Formula, Symmetry, System, Method, Result
rhombohedral Zr5Ga2C3, "R-3m, no. 166", -, PBEsol, bulk modulus 148 GPa
Sr3Ga3SbSi2O14, P321, interstitial P, "the study of a defect (r²SCAN, against HSE06's band edges)", "defect's formation energy in mid-gap, under the growth that favours it 5.33 eV; interstitial's formation energy in mid-gap, from its element 2.12 eV"
tetragonal Ag2CuTaTe4, "P-42m, no. 111", -, r2SCAN, volume 30.9 Å³ per atom
hexagonal BaPd3Cu2 (21-31), "P6/mmm, no. 191", -, PBEsol, work function 3.92 eV